Simulation summary

We ran r2SCAN on Be (Fm-3m) (remark: doubtful: it includes the strain energy of another functional's geometry) and found that its structural energy difference ΔE relative to the hcp phase is 81.93 meV atom⁻¹.
When ZnCr2O4 (zinc chromite) (I41/amd, No. 141) (+1.5% biaxial strain in the (001) plane) is calculated with LDA, the direction-averaged hole mass m_h (harmonic mean) is 2.283 m_e and the maximum spin magnetic moment on a single atom is 2.562 μ_B.
We ran PBE on ordered HfSn0.25Ge0.25Si0.5O4 (P-4m2, No. 115) (+0.75% biaxial strain in the (001) plane) and found that its atomic volume is 12 Å3/atom.
When ordered Ta0.5Nb0.5C (P-6m2, No. 187) (+1.2% biaxial strain in the (10-10) plane) is calculated with PET-OMAD-S (machine-learned potential), the atomic volume is 11 Å3/atom.
When β-silicon nitride is calculated with PBEsol, the lowest optical phonon frequency at Γ (imaginary shown as negative) is 174.3 cm-1.
We ran HSE06 on a two-dimensional crystal of ordered SnS1.5Se0.5 (remark: doubtful) and found that its E_vac − E_CBM is 4.9 eV.
When cubic Laves phase lanthanum dialuminide (Fd-3m, No. 227) is calculated with PBEsol, the incompressibility is 72 GPa. Measurements on it find a bulk modulus of 69 GPa.
When Al3P2As (P3m1, No. 156) is calculated with PBE, the direction-averaged hole mass m_h (harmonic mean) is 0.315 m_e.
We ran PET-OMat-S (machine-learned potential) on In2CoNiBi2 (R3m, No. 160) (+1.5% uniaxial strain along [0001]) and found that its E(ε) − E(0) is 0.586 meV atom⁻¹ and its σ (uniaxial, tension positive) is 0.563 GPa.
When ordered Mg0.25Cd0.25Zn0.5S (P3m1, No. 156) is calculated with PBE, the electron effective mass m* is 0.18 m_e.
We ran HSE06@PBE on ordered In0.625Ga0.375Se0.625S0.375 (Pm, No. 6) and found that its theoretical lowest direct band-gap energy E_dir is 1.381 eV.
We ran r2SCAN on ordered ZrSe0.5S0.5 (Imm2, No. 44) (on the lattice of Ti2SeS) and found that its N(E) within ~0.2 eV of E_F is 0.088 states/eV per atom.
When ordered In0.2Al0.8Sb (Cm, No. 8) is calculated with r2SCAN, the atomic volume is 31 Å3/atom.
We ran PBEsol on Li3N (lithium nitride) (P6/mmm, No. 191) (+0.5% biaxial strain in the (0001) plane) (remark: without LO-TO splitting) and found that its maximum zone-center phonon frequency (no LO-TO splitting) is 689 cm-1.
When nickeline (nickel arsenide) (P63/mmc, No. 194) is calculated with r²SCAN+rVV10 (remark: doubtful: it includes the strain energy of another functional's geometry), the formation energy is -0.3 eV per atom. Experimentally, it has a formation enthalpy of -72 kJ/mol (hexagonal, 298 K).
When MoCo2 (Fd-3m, No. 227) is calculated with PBEsol (remark: doubtful), the formation energy is 0.0 eV per atom.